Calculated properties

PBE predicts that D022 VAl$_3$ (under uniaxial strain of +1.5% in the [110] direction) has a Fermi-surface average of v$_F$ of 2.103 10⁵ m/s. PBEsol gives cubic YSn$_3$ a Fermi-surface average of v$_F$ of 7.184 10⁵ m/s, a VRH shear modulus G of 21.25 GPa, a Young's modulus (Voigt–Reuss–Hill average) of 57.52 GPa, an elastic tensor component C$_{11}$ of 80.44 GPa, an elastic tensor component C$_{12}$ of 57.75 GPa and an elastic tensor component C$_{44}$ of 32.31 GPa. PBEsol gives alpha-Ta2C in P-3m1 (-3.6% biaxial strain in the (0001) plane, other dimensions held) (remark: doubtful) a Fermi-surface average of v$_F$ of 3.928 10⁵ m/s. PBEsol predicts that RhGa$_3$ in Pm$\bar{3}$m (at the lattice parameters of RhAl$_3$) (remark: doubtful) has a Fermi-surface average of v$_F$ of 4.626 10⁵ m/s. PBE predicts that hcp Re in P6$_3$/mmc ((10$\bar{1}$0) biaxial strain, ε$_∥$ = +3%, ε$_⊥$ = 0) (remark: doubtful) has a Fermi-surface average of v$_F$ of 4.692 10⁵ m/s. PBEsol gives PtAl3 in P-6m2 a Fermi-surface average of v$_F$ of 7.173 10⁵ m/s, a VRH shear modulus G of 30.17 GPa, a Young's modulus (Voigt–Reuss–Hill average) of 83.09 GPa, an elastic tensor component C$_{11}$ of 138.4 GPa, an elastic tensor component C$_{12}$ of 92.18 GPa and an elastic tensor component C$_{13}$ of 90.15 GPa. LDA gives TaNbC in P3m1 (remark: doubtful) a Fermi-surface average of v$_F$ of 3.132 10⁵ m/s. LDA gives Ti$_2$Cd in I4/mmm (remark: doubtful) a Fermi-surface average of v$_F$ of 2.581 10⁵ m/s. WC gives HfAu$_2$Al in Fm$\bar{3}$m (remark: doubtful) a Fermi-surface average of v$_F$ of 7.905 10⁵ m/s. LDA gives Ni$_3$Ge in Pm$\bar{3}$m (at the lattice parameters of Ni$_3$Sn) a Fermi-surface average of v$_F$ of 1.324 10⁵ m/s and a maximum spin magnetic moment on a single atom of 0.000 μB. PBEsol+SOC gives Ba in Im$\bar{3}$m (under 6 GPa) (remark: doubtful) a Fermi-surface average of v$_F$ of 4.554 10⁵ m/s. WC gives B2 ZrRu (+3% (001) biaxial strain) (remark: doubtful) a Fermi-surface average of v$_F$ of 5.416 10⁵ m/s.